Computed values

Formula & Symmetry & System & Theory & Remark & Result \\
\hline
amorphous Sc2O3 & - & one Ar atom, at one cell's lowest site, centred 2.06 Å from the nearest atom of the undisturbed glass, closest contact Ar to O 2.53 Å, at rest & r²SCAN+rVV10 & a learned potential made the glass; bonds of the glass change & net Bader charge of the argon atom -0.04 e; largest atomic displacement u_max (glass atoms only) 1.42 Å; host strain energy 1.22 eV; residual strain energy E_strain after removing the gas 0.45 eV \\
orthorhombic iridium monosilicide (IrSi) & Pnma, #62 & Ar_i, most stable site, Ar next to 4 Ir and 5 Si, host Si/Ir displaced off the lattice sites & r2SCAN meta-GGA & - & Ar Bader charge -0.07 e; Ar Bader volume 16.0 Å^3 \\
TiSi2O6 with an amorphous structure & - & one Ar atom, at one cell's bottleneck, in a ring of 2 Ti, 4 Si and 6 O atoms, centred 2.19 Å from the nearest atom of the undisturbed glass, closest contact Ar to O 2.67 Å, at the transition state & r²SCAN+rVV10 & a learned potential made the glass; bonds of the glass change & net Bader charge of the argon atom -0.01 e; largest atomic displacement u_max (glass atoms only) 0.71 Å; host strain energy 0.51 eV \\